Relaxed structures from a DFT study of BH2 adsorbed on Ru(10-15) precovered with 1.8 acac per nm²

They can include metastable forms and reference structures, such as a clean host or a free molecule. Learned potentials proposed many of the starting structures, and made any amorphous part.

A slab (BC15H23O6Ru100), relaxed in rev-vdW-DF2 with the first 50 atoms held:
145
Lattice="14.2115 0 0 -6.4626 11.9131 0 0 0 25" pbc="T T F"
Ru 7.378 0.919 6
Ru 6.086 3.301 6
Ru 4.793 5.684 6
Ru 3.501 8.067 6
Ru 2.208 10.449 6
Ru 0.273 0.148 6.134
Ru -1.02 2.53 6.134
Ru -2.312 4.913 6.134
Ru -3.605 7.296 6.134
Ru -4.897 9.678 6.134
Ru 4.793 1.058 6.803
Ru 3.501 3.441 6.803
Ru 2.208 5.824 6.803
Ru 0.916 8.206 6.803
Ru -0.377 10.589 6.803
Ru 11.899 0.287 6.937
Ru 10.607 2.67 6.937
Ru 9.314 5.053 6.937
Ru 8.022 7.435 6.937
Ru 6.729 9.818 6.937
Ru 2.208 1.198 7.607
Ru 0.916 3.581 7.607
Ru -0.377 5.963 7.607
Ru -1.669 8.346 7.607
Ru -2.962 10.729 7.607
Ru 9.314 0.427 7.741
Ru 8.022 2.81 7.741
Ru 6.729 5.192 7.741
Ru 5.437 7.575 7.741
Ru 4.144 9.957 7.741
Ru -0.377 1.338 8.411
Ru -1.669 3.72 8.411
Ru -2.962 6.103 8.411
Ru -4.254 8.485 8.411
Ru -5.547 10.868 8.411
Ru 6.729 0.567 8.544
Ru 5.437 2.949 8.544
Ru 4.144 5.332 8.544
Ru 2.852 7.714 8.544
Ru 1.559 10.097 8.544
Ru 11.25 1.477 9.214
Ru 9.957 3.86 9.214
Ru 8.665 6.242 9.214
Ru 7.372 8.625 9.214
Ru 6.08 11.008 9.214
Ru 4.144 0.706 9.348
Ru 2.852 3.089 9.348
Ru 1.559 5.471 9.348
Ru 0.267 7.854 9.348
Ru -1.026 10.237 9.348
Ru 8.678 1.621 10.022
Ru 7.379 4.003 10.015
Ru 6.089 6.386 10.013
Ru 4.802 8.763 10.006
Ru 3.5 11.152 10.011
Ru 1.566 0.849 10.129
Ru 0.276 3.225 10.124
Ru -1.02 5.625 10.134
Ru -2.304 7.996 10.132
Ru -3.598 10.379 10.125
Ru 6.087 1.752 10.779
Ru 4.778 4.143 10.783
Ru 3.487 6.512 10.801
Ru 2.198 8.903 10.796
Ru 0.909 11.29 10.778
Ru 13.174 0.985 10.918
Ru 11.874 3.34 10.939
Ru 10.586 5.744 10.92
Ru 9.291 8.143 10.944
Ru 8.015 10.498 10.929
Ru 3.462 1.897 11.616
Ru 10.603 1.12 11.722
Ru 9.289 3.495 11.742
Ru 2.21 4.271 11.691
Ru 8.004 5.874 11.726
Ru 0.914 6.652 11.665
Ru 6.726 8.259 11.714
Ru -0.39 9.046 11.658
Ru 5.403 10.64 11.701
Ru -1.695 11.423 11.652
Ru 0.881 1.98 12.328
Ru -2.988 9.208 12.316
Ru -4.284 11.552 12.319
Ru -0.436 4.379 12.375
Ru -1.747 6.79 12.381
Ru 8.003 1.257 12.453
Ru 6.671 3.624 12.463
Ru 5.395 5.988 12.475
Ru 4.103 8.416 12.464
Ru 2.792 10.758 12.474
Ru 11.18 4.562 13.109
Ru 9.965 6.971 13.135
Ru 7.327 11.679 13.105
Ru 12.588 2.13 13.156
Ru 1.644 8.613 13.247
Ru 8.737 9.401 13.166
Ru 5.457 1.384 13.284
Ru 4.234 3.795 13.337
Ru 2.992 6.269 13.338
Ru 0.307 10.947 13.297
B 1.154 5.263 13.427
H 0.097 4.686 14.035
H 1.755 5.643 14.53
O -1.327 7.136 14.457
H 4.344 11.316 14.719
H 5.319 9.577 14.839
O 10.977 4.767 15.048
C 12.607 0.591 15.147
O 12.776 1.914 15.148
H 2.03 2.709 15.057
H 8.314 4.664 15.086
C 10.133 5.809 15.116
H 6.511 8.287 15.082
C 7.395 10.235 15.127
C -3.612 7.181 15.225
C -2.23 7.612 15.211
O 8.598 9.653 15.181
O 0.357 11.487 15.212
C 6.353 0.851 15.284
H 2.32 0.951 15.258
H 8.261 1.867 15.284
C 4.109 2.155 15.343
O 4.54 3.406 15.333
C 7.332 11.678 15.253
H 4.371 0.039 15.449
C 11.199 0.129 15.449
C 4.923 0.983 15.385
H 10.543 1.009 15.431
C 6.233 9.306 15.382
H 0.499 0.273 15.565
C 2.633 1.952 15.582
H 8.095 6.345 15.648
C 8.768 5.477 15.669
H 9.925 7.843 15.776
H -0.917 9.207 15.835
C 7.319 1.855 15.855
H 6.882 2.862 15.862
C -1.832 8.7 16.168
H -2.652 9.425 16.283
H 4.693 11.579 16.449
H 6.005 9.307 16.463
H 2.435 2.059 16.663
H 8.88 5.133 16.713
H 7.557 1.559 16.894
H -1.653 8.252 17.161

A slab (BC15H23O6Ru100), relaxed in rev-vdW-DF2 with the first 50 atoms held:
145
Lattice="14.2115 0 0 -6.4626 11.9131 0 0 0 25" pbc="T T F"
Ru 7.378 0.919 6
Ru 6.086 3.301 6
Ru 4.793 5.684 6
Ru 3.501 8.067 6
Ru 2.208 10.449 6
Ru 0.273 0.148 6.134
Ru -1.02 2.53 6.134
Ru -2.312 4.913 6.134
Ru -3.605 7.296 6.134
Ru -4.897 9.678 6.134
Ru 4.793 1.058 6.803
Ru 3.501 3.441 6.803
Ru 2.208 5.824 6.803
Ru 0.916 8.206 6.803
Ru -0.377 10.589 6.803
Ru 11.899 0.287 6.937
Ru 10.607 2.67 6.937
Ru 9.314 5.053 6.937
Ru 8.022 7.435 6.937
Ru 6.729 9.818 6.937
Ru 2.208 1.198 7.607
Ru 0.916 3.581 7.607
Ru -0.377 5.963 7.607
Ru -1.669 8.346 7.607
Ru -2.962 10.729 7.607
Ru 9.314 0.427 7.741
Ru 8.022 2.81 7.741
Ru 6.729 5.192 7.741
Ru 5.437 7.575 7.741
Ru 4.144 9.957 7.741
Ru -0.377 1.338 8.411
Ru -1.669 3.72 8.411
Ru -2.962 6.103 8.411
Ru -4.254 8.485 8.411
Ru -5.547 10.868 8.411
Ru 6.729 0.567 8.544
Ru 5.437 2.949 8.544
Ru 4.144 5.332 8.544
Ru 2.852 7.714 8.544
Ru 1.559 10.097 8.544
Ru 11.25 1.477 9.214
Ru 9.957 3.86 9.214
Ru 8.665 6.242 9.214
Ru 7.372 8.625 9.214
Ru 6.08 11.008 9.214
Ru 4.144 0.706 9.348
Ru 2.852 3.089 9.348
Ru 1.559 5.471 9.348
Ru 0.267 7.854 9.348
Ru -1.026 10.237 9.348
Ru 8.667 1.624 10.019
Ru 7.383 4.002 10.008
Ru 6.069 6.365 10.002
Ru 4.782 8.763 10.005
Ru 3.486 11.152 10.013
Ru 1.569 0.846 10.132
Ru 0.282 3.232 10.119
Ru -1.021 5.615 10.121
Ru -2.306 8.008 10.144
Ru -3.606 10.375 10.145
Ru 6.081 1.754 10.791
Ru 4.789 4.141 10.799
Ru 3.495 6.527 10.814
Ru 2.201 8.904 10.803
Ru 0.9 11.29 10.781
Ru 11.888 3.352 10.948
Ru 10.595 5.737 10.924
Ru 9.29 8.143 10.943
Ru 13.173 0.988 10.958
Ru 8.011 10.515 10.97
Ru 0.887 6.638 11.611
Ru -0.384 9.038 11.64
Ru 10.579 1.112 11.716
Ru 3.467 1.874 11.653
Ru 9.293 3.498 11.719
Ru 2.195 4.297 11.681
Ru 8.008 5.876 11.722
Ru 6.757 8.206 11.685
Ru 5.4 10.71 11.697
Ru -1.683 11.409 11.656
Ru 0.894 2.023 12.337
Ru -0.398 4.398 12.321
Ru -1.71 6.741 12.317
Ru -4.321 11.594 12.345
Ru -3.01 9.139 12.394
Ru 7.957 1.224 12.485
Ru 6.686 3.631 12.47
Ru 5.365 5.964 12.49
Ru 2.787 10.805 12.459
Ru 4.136 8.406 12.554
Ru 11.299 4.569 13.096
Ru 9.956 6.89 13.104
Ru 7.356 11.752 13.148
Ru 5.481 1.463 13.225
Ru 12.621 2.211 13.171
Ru 4.209 3.781 13.236
Ru 8.623 9.313 13.228
Ru 2.922 6.179 13.342
Ru 1.55 8.587 13.291
B 6.085 9.432 13.263
Ru 0.285 10.967 13.322
H 5.149 8.92 14.054
H 7.046 9.916 14.084
O -2.575 9.324 14.452
O 11.504 3.28 14.748
O 12.973 0.916 14.883
H 0.18 4.898 14.938
H -2.719 11.889 14.94
O 9.959 6.968 15.08
C -3.549 9.91 15.061
H 8.822 3.414 15.208
H 7.284 6.635 15.166
C 9.02 7.92 15.182
O 0.61 10.55 15.219
O 2.279 6.422 15.265
C 1.032 6.832 15.349
C 0.593 8.175 15.284
H -0.493 8.319 15.288
C -4.839 9.323 15.301
C 1.369 9.409 15.28
H -1.015 6.111 15.525
C 0.021 5.755 15.618
H 3.229 10.415 15.636
C 10.767 2.737 15.673
C -3.238 11.249 15.675
C 7.717 7.439 15.779
C 12.166 0.666 15.872
H 6.976 8.243 15.873
H 8.703 9.927 15.918
H 5.736 10.446 15.94
H 3.265 8.658 16.01
C 2.657 9.571 16.049
C 9.536 3.485 16.054
H -4.13 11.766 16.052
H 9.759 4.556 16.18
C 11.111 1.507 16.253
H -2.529 11.08 16.504
H 0.183 5.381 16.644
C 5.952 11.297 16.607
H 7.927 7.026 16.782
H 7.015 11.234 16.889
H 9.061 3.077 16.954
H 10.48 1.16 17.07
H 2.417 9.799 17.105
H 5.331 11.209 17.505

A slab (BC15H23O6Ru100), relaxed in rev-vdW-DF2 with the first 50 atoms held:
145
Lattice="14.2115 0 0 -6.4626 11.9131 0 0 0 25" pbc="T T F"
Ru 7.378 0.919 6
Ru 6.086 3.301 6
Ru 4.793 5.684 6
Ru 3.501 8.067 6
Ru 2.208 10.449 6
Ru 0.273 0.148 6.134
Ru -1.02 2.53 6.134
Ru -2.312 4.913 6.134
Ru -3.605 7.296 6.134
Ru -4.897 9.678 6.134
Ru 4.793 1.058 6.803
Ru 3.501 3.441 6.803
Ru 2.208 5.824 6.803
Ru 0.916 8.206 6.803
Ru -0.377 10.589 6.803
Ru 11.899 0.287 6.937
Ru 10.607 2.67 6.937
Ru 9.314 5.053 6.937
Ru 8.022 7.435 6.937
Ru 6.729 9.818 6.937
Ru 2.208 1.198 7.607
Ru 0.916 3.581 7.607
Ru -0.377 5.963 7.607
Ru -1.669 8.346 7.607
Ru -2.962 10.729 7.607
Ru 9.314 0.427 7.741
Ru 8.022 2.81 7.741
Ru 6.729 5.192 7.741
Ru 5.437 7.575 7.741
Ru 4.144 9.957 7.741
Ru -0.377 1.338 8.411
Ru -1.669 3.72 8.411
Ru -2.962 6.103 8.411
Ru -4.254 8.485 8.411
Ru -5.547 10.868 8.411
Ru 6.729 0.567 8.544
Ru 5.437 2.949 8.544
Ru 4.144 5.332 8.544
Ru 2.852 7.714 8.544
Ru 1.559 10.097 8.544
Ru 11.25 1.477 9.214
Ru 9.957 3.86 9.214
Ru 8.665 6.242 9.214
Ru 7.372 8.625 9.214
Ru 6.08 11.008 9.214
Ru 4.144 0.706 9.348
Ru 2.852 3.089 9.348
Ru 1.559 5.471 9.348
Ru 0.267 7.854 9.348
Ru -1.026 10.237 9.348
Ru 8.675 1.622 10.021
Ru 7.378 4.005 10.016
Ru 6.096 6.396 10.011
Ru 4.795 8.765 10.005
Ru 3.5 11.152 10.019
Ru 1.575 0.859 10.135
Ru 0.279 3.227 10.125
Ru -1.016 5.623 10.116
Ru -2.308 7.995 10.122
Ru -3.598 10.389 10.129
Ru 6.078 1.755 10.777
Ru 4.783 4.136 10.795
Ru 3.487 6.524 10.8
Ru 2.196 8.894 10.79
Ru 0.898 11.292 10.778
Ru 13.181 0.981 10.935
Ru 11.859 3.361 10.933
Ru 10.598 5.74 10.936
Ru 8.007 10.506 10.947
Ru 9.296 8.126 10.953
Ru -0.399 9.009 11.617
Ru -1.684 11.426 11.635
Ru 10.58 1.114 11.732
Ru 3.497 1.892 11.67
Ru 9.289 3.498 11.725
Ru 2.195 4.278 11.668
Ru 8.01 5.88 11.705
Ru 0.918 6.677 11.691
Ru 6.72 8.264 11.731
Ru 5.397 10.636 11.722
Ru 0.861 2.024 12.328
Ru -1.725 6.802 12.325
Ru -2.98 9.121 12.309
Ru -0.422 4.395 12.388
Ru -4.29 11.525 12.363
Ru 7.994 1.255 12.459
Ru 6.66 3.604 12.483
Ru 5.42 6.003 12.461
Ru 4.077 8.413 12.477
Ru 2.772 10.761 12.472
Ru 12.546 2.177 13.11
Ru 11.264 4.584 13.149
Ru 10.002 6.939 13.101
Ru 7.38 11.761 13.148
Ru 4.242 3.834 13.245
Ru 8.744 9.374 13.154
Ru 5.46 1.448 13.325
Ru 3.021 6.229 13.34
Ru 0.261 10.966 13.271
B 1.167 5.265 13.436
Ru 1.637 8.643 13.352
H 0.116 4.681 14.049
O -4.507 10.877 14.44
H 1.795 5.604 14.538
O 11.586 3.172 14.795
O 10.128 5.582 14.75
H 2.252 1.554 14.872
O 7.693 8.888 14.873
C -5.495 11.73 14.883
H -1.309 7.226 14.973
H 7.394 5.585 15.063
H 5.026 9.092 15.128
O 5.685 0.923 15.205
O 0.864 8.676 15.247
C -0.788 10.454 15.203
H -1.874 10.599 15.197
C 6.997 9.874 15.333
C 7.43 11.229 15.328
C -0.014 11.696 15.258
C -0.361 9.111 15.363
C 1.517 1.064 15.532
H 10.871 0.75 15.586
C 9.344 4.966 15.588
H 8.277 0.782 15.723
C 10.723 2.868 15.723
C -1.371 8.057 15.704
H -2.4 8.44 15.724
H 0.716 1.779 15.767
H 13.286 0.015 15.903
C 8.074 5.66 15.938
C 5.674 9.499 15.929
H 1.852 10.931 16.047
C 9.658 3.696 16.1
H 8.244 6.736 16.094
C 1.234 11.837 16.091
C 10.927 1.532 16.365
H 5.165 10.346 16.405
H 2.039 0.787 16.465
H -1.114 7.632 16.689
H 5.818 8.687 16.659
H 11.937 1.493 16.803
H 7.577 5.211 16.806
H 8.977 3.297 16.851
H 7.413 0.117 17.142
H 10.189 1.326 17.149
